Computed values

Q: What does DFT-r2SCAN give for Y3ScSi3 in P21/c (remark: the magnetic order is undecided)?
A: The magnetic moment is 0.2 μ_B/atom.

Q: What does DFT-r2SCAN give for NbCr4C3 in R-3m?
A: The magnetic moment is 0.0 μ_B/atom.

Task: estimate the r²SCAN+rVV10 result for PbTiO4 in P4/nbm.
Answer: magnetic moment 0.0 μ_B/atom

Q: What does r²SCAN+U give for AgCuMn2Cr2O8 in Imm2?
A: The magnetic moment is 0.9 μ_B/atom.